Computed values

Calculations on RhSr₂Si₃ [Fmmm] with DFT (r2SCAN) yield a shear modulus G of 39.6 GPa, a modulus of elasticity in tension of 99.6 GPa, a lateral contraction ratio ν of 0.26, a ρ of 4.35 g/cm3, a K of 65.4 GPa and a universal anisotropy index (5G_V/GR + KV/KR − 6) of 0.38.

With r2SCAN+rVV10, we obtain for HfYLa₂As₄ [P2/m] a shear modulus G of 55.6 GPa, a modulus of elasticity in tension of 138 GPa, a lateral contraction ratio ν of 0.24, a ρ of 6.98 g/cm3, a K of 89.0 GPa and a universal anisotropy index (5G_V/GR + KV/KR − 6) of 0.95.

Calculations on Zn₂Rh₅GeB₂ [P4/mbm] with DFT (r2SCAN) yield a shear modulus G of 86.0 GPa, a modulus of elasticity in tension of 229 GPa, a lateral contraction ratio ν of 0.33, a ρ of 9.94 g/cm3, a K of 226 GPa and a universal anisotropy index (5G_V/GR + KV/KR − 6) of 0.21.

With DFT (r2SCAN), we obtain for Ir₃Ti₂Ca [P4/mmm] a shear modulus G of 76.5 GPa, a modulus of elasticity in tension of 197 GPa, a lateral contraction ratio ν of 0.29, a ρ of 11.9 g/cm3, a K of 154 GPa and a universal anisotropy index (5G_V/GR + KV/KR − 6) of 0.18.

With DFT (r2SCAN), we obtain for CaB₉N [R3̄m] a shear modulus G of 177 GPa, a modulus of elasticity in tension of 415 GPa, a lateral contraction ratio ν of 0.17, a ρ of 2.77 g/cm3, a K of 211 GPa and a universal anisotropy index (5G_V/GR + KV/KR − 6) of 0.32.

Calculations on Bi₂Eu [I4₁/amd] with r2SCAN+rVV10 yield a shear modulus G of 24.1 GPa, a modulus of elasticity in tension of 61.1 GPa, a lateral contraction ratio ν of 0.27, a ρ of 10.1 g/cm3, a K of 43.5 GPa and a universal anisotropy index (5G_V/GR + KV/KR − 6) of 0.43.

With DFT (r2SCAN), we obtain for GaNi₄Y₂Si₃ [P4̄m2] a shear modulus G of 68.5 GPa, a modulus of elasticity in tension of 177 GPa, a lateral contraction ratio ν of 0.30, a ρ of 6.29 g/cm3, a K of 144 GPa and a universal anisotropy index (5G_V/GR + KV/KR − 6) of 0.36.

With DFT (r2SCAN), we obtain for HoHO [F-43m] a shear modulus G of 84.6 GPa, a modulus of elasticity in tension of 212 GPa, a lateral contraction ratio ν of 0.25, a ρ of 8.44 g/cm3, a K of 142 GPa and a universal anisotropy index (5G_V/GR + KV/KR − 6) of 0.02.